{"formula": "Pt-Ni compound Pt3Ni", "sg": "#47", "case": "(110)-oriented surface, 8.8 Å slab", "xc": "HSE12", "calculated energy band gap [eV]": 0.00}
{"formula": "TlCdInBr6 (thallium cadmium indium bromide)", "sg": "#149", "case": "(11-20)-oriented surface, 3.5 Å slab", "xc": "HSE06", "mean nearest-neighbour distance [angstrom]": 2.594, "separation of the film's two opposite outermost atomic planes [angstrom]": 3.227, "smallest interatomic separation [angstrom]": 2.474}